Simulation summary

PBE0-D3(BJ)//ωB97X-D3(BJ) predicts that gaseous Mo(OH)3 (name: trihydroxomolybdenum) (remark: the doublet is spin-contaminated, so the true gap may differ much) has an electronic energy difference E(doublet) − E(quartet) of 0.64 eV.
r2SCAN-D4//ωB97X-D3(BJ) predicts that gaseous CoO(OH)2 (name: dihydroxooxocobalt) (remark: the doublet is spin-contaminated, so the true gap may differ much) has an electronic energy difference E(doublet) − E(quartet) of 0.77 eV.
PBE0-D3(BJ)//ωB97X-D3(BJ) predicts that gaseous Nb(NEt2)3⁻ (quartet, anion of: tris(diethylamido)niobium) has an electronic energy difference E(doublet) − E(quartet) of 0.31 eV.
r2SCAN-D4//ωB97X-D3(BJ) predicts that gaseous WCl(NH2)⁺ (quartet, cation of: amidochlorotungsten) (remark: the doublet is spin-contaminated, so the true gap may differ much) has an electronic energy difference E(doublet) − E(quartet) of 0.47 eV.